First-principles data

According to DD-r2SCAN, a Ba substitutional on Hf in monoclinic hafnium dioxide [No. 14] (net spin 0 μB at charge 0 and 1 μB at charge -1) (remark: one charge is never the lowest (negative U)) has a mass-weighted displacement ΔQ between the charge states (0/-1) of 4.60 amu^½ Å and a largest displacement of an atom between the charge states (0/-1) of 0.44 Å.

At the HSE level, a vacant N site near the interface of SiO₂ on both polar faces of GaN (3.9 Å into the GaN from interface 1, the Ga face, (0001), of GaN against SiO2, at a site bonded to 4 Ga) (remark: one site in one model; not converged with the cell's size; this method missed its lab check) shows a mass-weighted displacement ΔQ between the charge states (+3/+1) of 7.9 amu^½ Å.

At the HSE level, the complex formed by antisite Si on the N sublattice and a N-site vacancy in β-trisilicon tetranitride (on the N site with 3 Si neighbours at a mean 1.73 Å and the N site with 3 Si neighbours at a mean 1.74 Å, net spin 0 μB at charge +2 and 1 μB at charge +1, in a metastable form at charge +1) shows a mass-weighted displacement ΔQ between the charge states (+2/+1) of 2.11 amu^½ Å and a largest displacement of an atom between the charge states (+2/+1) of 0.24 Å.

According to HSE, nitrogen vacancy near the Si₄O₅N₂/Si(001) interface (0.1 Å into the amorphous Si4O5N2 from interface 2, at a site bonded to 3 Si) (remark: one site in one model; the defect moves or rebonds away from this site; includes a wider rearrangement of the stack; this method missed its lab check; includes rebonding) has a mass-weighted displacement ΔQ between the charge states (+1/-1) of 8.1 amu^½ Å.

According to DD-r2SCAN, substitutional Ta in Ge (germanium) (net spin 1 μB at charge 0 and 2 μB at charge -1) has a mass-weighted displacement ΔQ between the charge states (0/-1) of 0.99 amu^½ Å and a largest displacement of an atom between the charge states (0/-1) of 0.03 Å.

At the HSE level, a Ru substitutional on Zr in baddeleyite (zirconium oxide) (net spin 1 μB at charge -3 and 0 μB at charge -4, in a metastable form at charge -4) (remark: one charge is never the lowest (negative U); it has rearranged away from the named sites) shows a mass-weighted displacement ΔQ between the charge states (-3/-4) of 3.60 amu^½ Å and a largest displacement of an atom between the charge states (-3/-4) of 0.33 Å.

According to DD-r2SCAN, a Cu substitutional on In in c-indium sesquioxide (on the In site with 6 O neighbours at a mean 2.19 Å, net spin 2 μB at charge 0 and 1 μB at charge -1, in a metastable form at charge 0) has a mass-weighted displacement ΔQ between the charge states (0/-1) of 2.44 amu^½ Å and a largest displacement of an atom between the charge states (0/-1) of 0.27 Å.

According to r²SCAN, interstitial N in InGaZnO4 [P2/m] (with its cations ordered, net spin 2 μB at charge +1 and 1 μB at charge 0, in a metastable form at charge +1) (remark: one charge is never the lowest (negative U)) has a mass-weighted displacement ΔQ between the charge states (+1/0) of 3.00 amu^½ Å and a largest displacement of an atom between the charge states (+1/0) of 0.16 Å.

At the DD-r2SCAN level, H in an interstitial position in α-quartz silicon(IV) oxide (net spin 1 μB at charge 0 and 0 μB at charge -1) (remark: one charge is never the lowest (negative U)) shows a mass-weighted displacement ΔQ between the charge states (0/-1) of 4.58 amu^½ Å and a largest displacement of an atom between the charge states (0/-1) of 0.60 Å.

At the HSE level, an N vacancy near the pseudomorphic Al₀.₂₅Ga₀.₇₅N/GaN(0001) interface (1.6 Å into the GaN from interface 1, the Ga face, (0001), of GaN against Al0.25Ga0.75N, at a site bonded to 4 Ga) (remark: one site in one model; this method missed its lab check) shows a mass-weighted displacement ΔQ between the charge states (+3/+1) of 7.6 amu^½ Å.

According to r²SCAN, a vanadium substitutional on Ga in GaAs (gallium monoarsenide) (net spin 2 μB at charge 0 and 3 μB at charge -1) (remark: one charge would lose its carrier to a band) has a mass-weighted displacement ΔQ between the charge states (0/-1) of 2.56 amu^½ Å and a largest displacement of an atom between the charge states (0/-1) of 0.18 Å.

According to HISS, W in an interstitial position in zincblende Si₀.₅Ge₀.₅ (an ordered alloy, net spin 1 μB at charge +1 and 0 μB at charge 0) has a mass-weighted displacement ΔQ between the charge states (+1/0) of 1.65 amu^½ Å and a largest displacement of an atom between the charge states (+1/0) of 0.09 Å.

According to HISS, Ru in an interstitial position in corundum (aluminium oxide) (net spin 1 μB at charge +1 and 2 μB at charge 0) (remark: the spin is unsure) has a mass-weighted displacement ΔQ between the charge states (+1/0) of 1.58 amu^½ Å and a largest displacement of an atom between the charge states (+1/0) of 0.14 Å.

According to HSE, the complex formed by substitutional Pt and substitutional Zn in Si (elemental silicon) (net spin 0 μB at charge 0 and 1 μB at charge -1) has a mass-weighted displacement ΔQ between the charge states (0/-1) of 3.65 amu^½ Å and a largest displacement of an atom between the charge states (0/-1) of 0.21 Å.

At the HSE level, W on Ga's site in beta-Ga2O3 [C2/m] (on the Ga site with 6 O neighbours at a mean 2.00 Å, net spin 2 μB at charge +1 and 3 μB at charge 0) shows a mass-weighted displacement ΔQ between the charge states (+1/0) of 1.51 amu^½ Å and a largest displacement of an atom between the charge states (+1/0) of 0.11 Å.

According to HSE, a Zr-site vacancy in monoclinic ordered Hf₀.₅Zr₀.₅O₂ [No. 7] (net spin 0 μB at charge -2 and 1 μB at charge -3, in a metastable form at charge -3) (remark: one charge is never the lowest (negative U)) has a mass-weighted displacement ΔQ between the charge states (-2/-3) of 5.62 amu^½ Å and a largest displacement of an atom between the charge states (-2/-3) of 1.07 Å.